DFT results

Within r²SCAN, an O atom (neighbours Ga at 1.90 Å (which has 3 O), In at 2.21 Å (6 O), In at 2.23 Å (5 O), Zn at 2.35 Å (4 O); 2.82 Å from the defect) at an O vacancy holding one H (charge 0; as H on metal; the missing O was bonded to 2 In, 1 Ga and 1 Zn; nearest metals In at 1.9 Å, In at 2.5 Å, Zn at 2.6 Å, Ga at 2.9 Å and Zn at 3.4 Å) in reduced-density amorphous InGaZnO₄ (ρ = 4.75 g cm⁻³) (remark: a learned potential made the glass; it may ionize in a larger cell; this form is never the stable one in HSE06) is found to have a s-orbital spin population in the atom's PAW sphere of 0.011 electrons and a p component of the local spin magnetization in the PAW sphere of 0.056 electrons.